Computed values

PBEsol predicts that Mo randomly substituted for W in W [Im3̄m] (concentration of 12.0 per 100 host sites) has a shortest Mo–Mo distance of 2.72 Å, a shortest Mo–W distance of 2.71 Å and a shortest W–W distance of 2.71 Å.